Calculations on triclinic ZnSi2Bi2 [P-1, triclinic] with r2SCAN+rVV10 yield a magnetic moment of 0.00 μB/atom.
Calculations on tetragonal IrMn2O6 [P-42_1m, tetragonal] with r2SCAN+U (remark: the magnetic order is undecided) yield a magnetic moment of 0.01 μB/atom.
Calculations on rhombohedral FeMnO3 [R3, rhombohedral] with r²SCAN yield a magnetic moment of 0.20 μB/atom.
With r²SCAN, we obtain for tetragonal W9Si [P4/mmm, tetragonal] a magnetic moment of 0.00 μB/atom.
With r2SCAN+rVV10, we obtain for triclinic CoGeS4 [P1, triclinic] (remark: the magnetic order is undecided) a magnetic moment of 0.03 μB/atom.
With r²SCAN, we obtain for triclinic Y2Sr3Sb4 [P1, triclinic] a magnetic moment of 0.00 μB/atom.
With r2SCAN+U, we obtain for trigonal In2O (indium(I) oxide) [P-3m1, trigonal] a magnetic moment of 0.00 μB/atom.
Calculations on tetragonal Ir3Mn [I4/mmm, tetragonal] with r²SCAN yield a magnetic moment of 0.00 μB/atom.
Calculations on honeycomb layered Ni2BiNa3O6 with r2SCAN+U yield a magnetic moment of 0.00 μB/atom.
Calculations on monoclinic GaC3N5 [Pm, monoclinic] with r2SCAN+rVV10 yield a magnetic moment of 0.00 μB/atom.
Calculations on PrH3 [Pnma] with r²SCAN (remark: 4f moments left out) yield a magnetic moment of 0.00 μB/atom.
Calculations on cristobalite-type phosphorus oxynitride [I2_12_12_1, orthorhombic] with r2SCAN+rVV10 yield a magnetic moment of 0.00 μB/atom.
Calculations on triclinic CsCeBO3F2 [P-1, triclinic] with r2SCAN+rVV10 yield a magnetic moment of 0.00 μB/atom.
Calculations on Li2WTcO6 [R3] with r2SCAN+U yield a magnetic moment of 0.00 μB/atom.
Calculations on trigonal InCu5O4 [P-3m1, trigonal] with r²SCAN (remark: the magnetic order is undecided) yield a magnetic moment of 0.17 μB/atom.
With r²SCAN, we obtain for BaIr2O5 [Cmcm] a magnetic moment of 0.00 μB/atom.
With r²SCAN, we obtain for tetragonal GaTlRb2O4 [I-4, tetragonal] a magnetic moment of 0.00 μB/atom.
With r²SCAN, we obtain for tetragonal InBi (indium bismuthide) [P4/nmm, tetragonal] a magnetic moment of 0.00 μB/atom.
Calculations on triclinic ThLaCaB3N6 [P-1, triclinic] with r2SCAN+rVV10 yield a magnetic moment of 0.00 μB/atom.
Calculations on rhombohedral CrAl3O6 [R3, rhombohedral] with r2SCAN+U yield a magnetic moment of 0.00 μB/atom.
With r²SCAN, we obtain for hexagonal YNaGe [P6_3/mmc, hexagonal] a magnetic moment of 0.00 μB/atom.
Calculations on hexagonal Ni3Ti2As4 [P-6m2, hexagonal] with r2SCAN+rVV10 yield a magnetic moment of 0.00 μB/atom.
With r²SCAN, we obtain for trigonal Sn4Ba3Ge2 [P3m1, trigonal] a magnetic moment of 0.00 μB/atom.
With r2SCAN+rVV10, we obtain for orthorhombic YLaSiS5 [P2_12_12_1, orthorhombic] a magnetic moment of 0.00 μB/atom.
Calculations on orthorhombic Ba2Fe2O5 (dibarium ferrite) [Ama2, orthorhombic] with r²SCAN yield a magnetic moment of 0.00 μB/atom.
Calculations on orthorhombic HgLiAs [Pnma, orthorhombic] with r2SCAN+rVV10 yield a magnetic moment of 0.00 μB/atom.
With r2SCAN+U, we obtain for Magnéli phase V6O11 a magnetic moment of 0.47 μB/atom.
Calculations on monoclinic AlLaSr [P2_1/m, monoclinic] with r²SCAN (remark: the magnetic order is undecided) yield a magnetic moment of 0.04 μB/atom.
Calculations on ZrAu2Al2 [I4/mmm] with r²SCAN yield a magnetic moment of 0.00 μB/atom.
With r²SCAN, we obtain for triclinic AlWNi2 [P-1, triclinic] (remark: the magnetic order is undecided) a magnetic moment of 0.04 μB/atom.
With r²SCAN, we obtain for tetragonal PtCr6 [I4/mmm, tetragonal] a magnetic moment of 0.00 μB/atom.
Calculations on cubic ordered HgTe0.75S0.25 [P-43m, cubic] with r2SCAN+rVV10 yield a magnetic moment of 0.00 μB/atom.